Calculated properties

Calculations on an interstitial hydrogen atom next to boron on the gallium site in wurtzite GaN (space group #186) (charge +1, Cs symmetry, local vibrational mode: the 8th highest of 13, mostly of atoms other than the defect's H and B, in a phonon gap) with r²SCAN (remark: its lab check passed, but had no case like this) yield an isotope shift of the harmonic wavenumber (D in place of the defect's H) of -7.9 cm-1, a harmonic H/D wavenumber ratio (D in place of the defect's H) of 1.016, an isotope shift of the harmonic wavenumber (¹⁰B in place of ¹¹B at the defect's B) of 0.7 cm-1 and an isotope shift of the harmonic wavenumber (¹⁵N in place of ¹⁴N at an N 1.01 Å from the defect's H) of -5.3 cm-1.